Computed values

| Formula | Functional | Remark | Modulus of elasticity in tension [GPa] | Average bond distance [angstrom] | Energy of formation [eV atom⁻¹] | Pressure (−Tr(σ)/3) [GPa] |
|---|---|---|---|---|---|---|
| amorphous Si0.49N0.18H0.33 (ρ = 2.027 g/cm³) | r2SCAN+rVV10 | a learned potential made the glass | 72.5 | 2.083 | -0.205 | -0.21 |